* CH3OH on Ru(0001) with 1.9 preadsorbed MeCp ligands per nm², lateral cell area: 1.59 nm²: RPBE//rev-vdW-DF2 (remark: the same calculation in rev-vdW-DF2 missed its lab check on clean surfaces; the clean surface's cell may differ in width) change in adsorption energy from the clean surface (positive if weaker) 0.19 eV
* IrCl3 adsorbed on Si-terminated IrSi(011) (axes b < a < c) precovered with 3.8 N(CH3)2 per nm², lateral cell area: 1.57 nm²: optB88-vdW//rev-vdW-DF2 (remark: the same calculation in rev-vdW-DF2 missed its lab check on clean surfaces; the layer rearranges into a higher form than its reference, and a lower one may exist; an adsorbed state may be short-lived; it may split as it lands; a bond is so stretched that an adsorbate may be little more than its pieces) change in adsorption energy from the clean surface (positive if weaker) 0.49 eV
* Al(N(CH3)2)3 adsorbed on Al-terminated θ-CuAl2(001) precovered with 2.2 hfac per nm², 1.83 nm² cell, hfac: hexafluoroacetylacetonate: optB88-vdW//rev-vdW-DF2 (remark: the same calculation in rev-vdW-DF2 missed its lab check on clean surfaces; the surface itself rearranges; the layer rearranges into a higher form than its reference, and a lower one may exist; the layer has a lower arrangement that the search missed; the search may have missed a lower arrangement of the layer; it binds differently on the clean surface) change in adsorption energy from the clean surface (positive if weaker) 1.07 eV
* chd adsorbed on Ir(111) precovered with 2.5 Me-amd per nm², 1.61 nm² cell, Me-amd: N,N'-dimethylacetamidinate, chd: 1,3-cyclohexadiene: optB88-vdW//rev-vdW-DF2 (remark: the same calculation in rev-vdW-DF2 missed its lab check on clean surfaces; the clean surface's cell may differ in width) change in adsorption energy from the clean surface (positive if weaker) 0.81 eV